Computed values

Crystal & Symmetry & Case & Functional & Remark & Result \\
\hline
sapphire (Al$_{2}$O$_{3}$) & - & aluminum-site iron, spin-polarized, total moment 2 μB at charge state +1 and 3 μB at charge state 0, not the lowest-energy structure but a metastable one at charge state 0 & HSE06 + one-dimensional multiphonon theory & a lower electronic state was found; such values missed their lab check badly, and real capture can be far faster & direct non-radiative multiphonon capture cross-section for holes at 300 K, defect initially in charge state 0 9.9e-18 cm²; direct non-radiative multiphonon capture cross-section for holes at 150 K, defect initially in charge state 0 1.2e-17 cm²; direct non-radiative multiphonon capture cross-section for holes at 450 K, defect initially in charge state 0 1.1e-17 cm²; hole trapping coefficient at 300 K via direct multiphonon emission, trap charge state 0 prior to capture 7.9e-11 cm³/s; E$_{a}$(σ$_{p}$) near 300 K, q = 0 before capture 0.00 eV \\
beta-Si$_{3}$N$_{4}$ & - & missing nitrogen atom paired with antisite silicon on the nitrogen sublattice, first N site 3-coordinate by Si, mean 1.73 Å, second N site 3-coordinate by Si, mean 1.74 Å, spin-only moments 1 μB (charge +1) and 0 μB (charge 0), charge 0 in a higher-lying local minimum & r²SCAN + one-dimensional multiphonon theory with HSE06 coupling & from an extrapolated curve; such values missed their lab check badly, and real capture can be far faster & direct non-radiative multiphonon capture cross-section for holes at 300 K, defect initially in charge state 0 8.3e-16 cm² \\
InGaZnO$_{4}$ & P2/m & interstitial hydrogen paired with a missing oxygen atom, cation-ordered structure, O site coordinated by 1 Ga + 3 In, average distance 2.15 Å, total magnetic moment 0 μB for q = +3 and 1 μB for q = +2, metastable configuration for q = +2 & HSE06 + one-dimensional multiphonon theory & one charge is never the lowest (negative U); the pair isn't bound at some charges; an unsure charge correction; from an extrapolated curve; near or past the s-wave limit, so it only shows fast capture; such values missed their lab check badly, and real capture can be far faster & direct MPE electron capture cross section at 300 K (initial charge +3) 4.9e-12 cm²; direct MPE electron capture cross section at 150 K (initial charge +3) 7.8e-12 cm²; direct MPE electron capture cross section at 450 K (initial charge +3) 3.6e-12 cm²; electron capture coefficient C$_{n}$ at 300 K by direct multiphonon capture, initial charge state +3 0.00011 cm³/s; local Arrhenius activation energy of the electron-capture cross-section σ$_{n}$ at about 300 K, trap charge +3 before capture -0.02 eV \\
4H-SiC & - & carbon-site beryllium, at a cubic (k) C lattice site, total spin moment 0 μB in the +4 charge state and 1 μB in the +3 charge state & r²SCAN + one-dimensional multiphonon theory with HSE06 coupling & it has rearranged away from the named sites; an unsure charge correction; the repulsion is overstated; such values missed their lab check badly, and real capture can be far faster & direct non-radiative multiphonon capture cross-section for holes at 300 K, defect initially in charge state +3 5.9e-22 cm² \\
monoclinic HfO$_{2}$ & P2$_{1}$/c & missing oxygen atom, oxygen site having 4 hafnium neighbours, mean distance 2.20 Å, excess of spin-up over spin-down worth 1 μB at charge +1 and 0 μB at charge 0, charge +1 relaxed to a metastable form & DD-r²SCAN + one-dimensional multiphonon theory with HSE06 coupling & other routes probably dominate; such values missed their lab check badly, and real capture can be far faster & direct MPE electron capture cross section at 300 K (initial charge +1) 8.5e-19 cm² \\
Si & - & zinc on a lattice site, μ$_{tot}$(q = -1) = 1 μB, μ$_{tot}$(q = -2) = 0 μB & HSE06 + one-dimensional multiphonon theory & the carrier changes its orbital on the way; this level is far from its measurements; other routes probably dominate; such values missed their lab check badly, and real capture can be far faster & direct MPE electron capture cross section at 300 K (initial charge -1) 2.1e-19 cm²; direct MPE electron capture cross section at 150 K (initial charge -1) 9.9e-21 cm²; direct MPE electron capture cross section at 450 K (initial charge -1) 1e-18 cm²; electron capture coefficient C$_{n}$ at 300 K by direct multiphonon capture, initial charge state -1 4.4e-12 cm³/s; local Arrhenius activation energy of the electron-capture cross-section σ$_{n}$ at about 300 K, trap charge -1 before capture 0.11 eV \\
monoclinic ZrO$_{2}$ & P2$_{1}$/c & oxygen-site tellurium, oxygen site having 3 zirconium neighbours, mean distance 2.09 Å, excess of spin-up over spin-down worth 0 μB at charge +2 and 1 μB at charge +1, charge +1 relaxed to a metastable form & HSE06 + one-dimensional multiphonon theory & it has rearranged away from the named sites; one charge is never the lowest (negative U); from an extrapolated curve; near or past the s-wave limit, so it only shows fast capture; depends on where the coupling is taken; such values missed their lab check badly, and real capture can be far faster & direct MPE electron capture cross section at 300 K (initial charge +2) 1.5e-13 cm²; direct MPE electron capture cross section at 150 K (initial charge +2) 2.3e-13 cm²; direct MPE electron capture cross section at 450 K (initial charge +2) 1.2e-13 cm²; electron capture coefficient C$_{n}$ at 300 K by direct multiphonon capture, initial charge state +2 1e-06 cm³/s; local Arrhenius activation energy of the electron-capture cross-section σ$_{n}$ at about 300 K, trap charge +2 before capture -0.01 eV \\
zinc-blende SiGe & F-43m & interstitial F, an ordered alloy, net spin 0 μB at charge +1 and 1 μB at charge 0 & HSE06 + one-dimensional multiphonon theory & the same atoms are lower as another defect; one charge is never the lowest (negative U); such values missed their lab check badly, and real capture can be far faster & direct non-radiative multiphonon capture cross-section for holes at 300 K, defect initially in charge state 0 2.6e-18 cm²; direct non-radiative multiphonon capture cross-section for holes at 150 K, defect initially in charge state 0 2.6e-20 cm²; direct non-radiative multiphonon capture cross-section for holes at 450 K, defect initially in charge state 0 2.4e-17 cm²; hole trapping coefficient at 300 K via direct multiphonon emission, trap charge state 0 prior to capture 4.5e-11 cm³/s; E$_{a}$(σ$_{p}$) near 300 K, q = 0 before capture 0.16 eV \\
MgO & Fm-3m & S on O's site, net spin 0 μB at charge +4 and 1 μB at charge +3 & r²SCAN + one-dimensional multiphonon theory with HSE06 coupling & one charge is never the lowest (negative U); the spin is unsure; an unsure charge correction; one vibration describes it poorly; one charge would lose its carrier to a band; from an extrapolated curve; other routes probably dominate; such values missed their lab check badly, and real capture can be far faster & direct MPE electron capture cross section at 300 K (initial charge +4) 6.8e-23 cm² \\
cubic diamond (C) & - & iron on a lattice site, μ$_{tot}$(q = +1) = 1 μB, μ$_{tot}$(q = 0) = 0 μB & DD-r²SCAN + one-dimensional multiphonon theory with HSE06 coupling & other routes probably dominate; depends on where the coupling is taken; such values missed their lab check badly, and real capture can be far faster & direct non-radiative multiphonon capture cross-section for holes at 300 K, defect initially in charge state 0 4.6e-22 cm² \\
low quartz (SiO$_{2}$) & - & interstitial hydrogen paired with silicon-site gallium, spin-polarized, total moment 1 μB at charge state -1 and 0 μB at charge state -2, not the lowest-energy structure but a metastable one at charge state -1 & HISS + one-dimensional multiphonon theory with HSE06 coupling & one charge is never the lowest (negative U); the pair isn't bound at some charges; one vibration describes it poorly; the repulsion is overstated; depends on where the coupling is taken; such values missed their lab check badly, and real capture can be far faster & direct MPE electron capture cross section at 300 K (initial charge -1) 8.9e-18 cm² \\
wurtzite GaN & P63mc & B on Ga's site next to a vacancy of Ga, net spin 2 μB at charge -1 and 1 μB at charge -2 & HSE06 + one-dimensional multiphonon theory & from an extrapolated curve; such values missed their lab check badly, and real capture can be far faster & direct MPE electron capture cross section at 300 K (initial charge -1) 3.5e-21 cm²; direct MPE electron capture cross section at 150 K (initial charge -1) 5.1e-22 cm²; direct MPE electron capture cross section at 450 K (initial charge -1) 1.4e-20 cm²; electron capture coefficient C$_{n}$ at 300 K by direct multiphonon capture, initial charge state -1 9.2e-14 cm³/s; local Arrhenius activation energy of the electron-capture cross-section σ$_{n}$ at about 300 K, trap charge -1 before capture 0.08 eV \\
β-Ga2O3 & C2/m & interstitial N, net spin 1 μB at charge +2 and 2 μB at charge +1, in a metastable form at charge +2 & r²SCAN + one-dimensional multiphonon theory with HSE06 coupling & from an extrapolated curve; other routes probably dominate; depends on where the coupling is taken; such values missed their lab check badly, and real capture can be far faster & direct MPE electron capture cross section at 300 K (initial charge +2) 2.2e-16 cm² \\
Ge & - & interstitial hydrogen paired with a germanium vacancy, μ$_{tot}$(q = -2) = 1 μB, μ$_{tot}$(q = -3) = 0 μB & HSE06 + one-dimensional multiphonon theory & less sure for a partly filled level; from an extrapolated curve; other routes probably dominate; such values missed their lab check badly, and real capture can be far faster & direct MPE electron capture cross section at 300 K (initial charge -2) 1.7e-17 cm²; direct MPE electron capture cross section at 150 K (initial charge -2) 1.5e-18 cm²; direct MPE electron capture cross section at 450 K (initial charge -2) 4.4e-17 cm²; electron capture coefficient C$_{n}$ at 300 K by direct multiphonon capture, initial charge state -2 4.3e-10 cm³/s; local Arrhenius activation energy of the electron-capture cross-section σ$_{n}$ at about 300 K, trap charge -2 before capture 0.07 eV \\
bixbyite In2O3 & Ia-3 & vanadium (V, which isn't a vacancy) on In's site, on the In site with 6 O neighbours at a mean 2.19 Å, net spin 1 μB at charge +1 and 2 μB at charge 0 & DD-r²SCAN + one-dimensional multiphonon theory with HSE06 coupling & the carrier changes its orbital on the way; the host also self-traps holes; from an extrapolated curve; other routes probably dominate; such values missed their lab check badly, and real capture can be far faster & direct non-radiative multiphonon capture cross-section for holes at 300 K, defect initially in charge state 0 2.9e-21 cm² \\
HfZrO$_{4}$ & Pc & hafnium-site gallium, spin-polarized, total moment 2 μB at charge state +1 and 1 μB at charge state 0, not the lowest-energy structure but a metastable one at charge state +1 & DD-r²SCAN + one-dimensional multiphonon theory with HSE06 coupling & the same atoms are lower as another defect; the host also self-traps holes; from an extrapolated curve; near or past the s-wave limit, so it only shows fast capture; such values missed their lab check badly, and real capture can be far faster & direct non-radiative multiphonon capture cross-section for holes at 300 K, defect initially in charge state 0 2.8e-14 cm² \\
rutile TiO2 & P42/mnm & Ag on Ti's site, net spin 0 μB at charge +1 and 1 μB at charge 0 & DD-r²SCAN + one-dimensional multiphonon theory with HSE06 coupling & the same atoms are lower as another defect; depends on the cell's size; from an extrapolated curve; other routes probably dominate; such values missed their lab check badly, and real capture can be far faster & direct MPE electron capture cross section at 300 K (initial charge +1) 5.5e-24 cm² \\
zinc-blende GaP & F-43m & Au on Ga's site, net spin 2 μB at charge 0 and 1 μB at charge -1 & HSE06 + one-dimensional multiphonon theory & the spin is unsure; from an extrapolated curve; other routes probably dominate; such values missed their lab check badly, and real capture can be far faster & direct non-radiative multiphonon capture cross-section for holes at 300 K, defect initially in charge state -1 4.6e-17 cm²; direct non-radiative multiphonon capture cross-section for holes at 150 K, defect initially in charge state -1 2.9e-18 cm²; direct non-radiative multiphonon capture cross-section for holes at 450 K, defect initially in charge state -1 2.9e-16 cm²; hole trapping coefficient at 300 K via direct multiphonon emission, trap charge state -1 prior to capture 6.6e-10 cm³/s; E$_{a}$(σ$_{p}$) near 300 K, q = -1 before capture 0.12 eV \\